Calculated properties

| compound | symmetry | method | formation energy [eV/atom] |
|---|---|---|---|
| CaSeO3 | Pnma | r2SCAN+rVV10 | -2.07 |
| Li2LaScCd2Sb4 | P-3m1 | PBEsol | -0.65 |
| InSn3As | Pmn21 | r2SCAN+rVV10 | -0.11 |
| Ta6AlSn | Pm-3 | PBEsol | -0.09 |
| Re6CN | P-6m2 | r2SCAN | -0.09 |
| Cu2ZnBSe3Cl | Pmn21 | HSE06 | -0.44 |
| FeN | Fm-3m | r2SCAN | 0.08 |
| Nb4CoGe | P4/mcc | r2SCAN | -0.27 |